First-principles data

Compound	System	Functional	Remark	E_form,min + E_mig (long-range), charge +2 [eV]
O vacancy in a-InGaZnO4 (quench rate 3 K/ps)	168-atom supercell, sample 6, E_F at the CBM, referenced to ½O2	HSE	a learned potential made the glass; not checked against measurements	3.64